Simulation summary

La₂GdAl₃Te₆ (P1) was studied in TPSSh (remark: doubtful: it includes the strain energy of another functional's geometry), where its energy of mixing ΔE_mix (reference states: LaAlTe₂ and GdAlTe₂, both in space group Pm) equals 3.547 meV atom⁻¹.